{"compound": "rock-salt ZnS", "space_group": "#225", "method": "PET-OMAD-S (machine-learned potential)", "energy relative to the zinc blende structure [meV/atom]": 270.0}
{"compound": "BP", "space_group": "Fm-3m", "method": "GGA-PBE", "remark": "doubtful: it includes the strain energy of another functional's geometry", "energy relative to the zinc blende structure [meV/atom]": 1085}